Computed values

According to HSE06, Na₂AgAl₃Se₆ (sodium silver aluminum selenide) [C2/c] has a computed bandgap energy of 2.9 eV. At the r2SCAN level, the (11-20) surface of Sr3LaAgMn2O9 [P321] (remark: may be polar) shows a specific surface energy of 1.0 J/m². According to PBEsol, K₂LiVO₄ (potassium lithium vanadium oxide) [P2₁2₁2₁] has a net spin moment of 0.0 Bohr magnetons per atom. At the r2SCAN level, Ag2ZnSnTe4 [I-4] shows a volume of 32 Å³ per atom. According to Boltzmann equation in the hybrid HSE06, tetragonal HfO₂ has an off-diagonal share of the lattice thermal conductivity at 300 K in an HSE06 BTE calculation of 11.00 %, a highest-to-lowest directional ratio of lattice thermal conductivity κl at 300 K obtained by solving the BTE with HSE06 of 1.15, a LTC in the most thermally resistive direction at 300 K from the phonon Boltzmann equation at the HSE06 level of 3.76 W/(m K), a HSE06-BTE average phonon linewidth normalized by frequency at 300 K of 7.00 % and an orientation-averaged phonon thermal conductivity at 300 K calculated with the HSE06 hybrid functional of 4.13 W/(m K). Measurements on HfO2 (phase not stated) find a thermal conductivity of 1.73 W/(m K) (ceramic). At the r2SCAN+rVV10 level, Cs₆Cd₆Te₁₁ (cesium cadmium telluride) [P1] shows a net spin moment of 0.0 Bohr magnetons per atom. At the r2SCAN+rVV10 level, BiSn3Te2 [P-3m1] shows a net spin moment of 0.0 Bohr magnetons per atom. According to r2SCAN, SiO2 [Pm] has a K0 of 24 GPa. In experiments on SiO2 (amorphous, fused quartz), the bulk modulus is 36.5 GPa (approximate).